DFT results

## ZrRh₂Au (Fm-3m, cubic)
DFT (r2SCAN) results
RMS Fermi velocity vF,rms: 3.18 10⁵ m/s
ωp,a: 4.20 eV
intraband plasma frequency for b-axis polarisation: 4.20 eV
ωp,c: 4.20 eV

## Zr4BN3 (Pm-3m)
DFT (r2SCAN) results
RMS Fermi velocity vF,rms: 6.84 10⁵ m/s
ωp,a: 5.34 eV
intraband plasma frequency for b-axis polarisation: 5.34 eV
ωp,c: 5.34 eV

## ScNb₃C₄ (Pm-3m, cubic)
DFT (r2SCAN) results
RMS Fermi velocity vF,rms: 7.13 10⁵ m/s
ωp,a: 5.77 eV
intraband plasma frequency for b-axis polarisation: 5.77 eV
ωp,c: 5.77 eV

## ZrCu3 (Pmmn)
DFT (r2SCAN) results
RMS Fermi velocity vF,rms: 3.96 10⁵ m/s
ωp,a: 3.40 eV
intraband plasma frequency for b-axis polarisation: 4.81 eV
ωp,c: 3.99 eV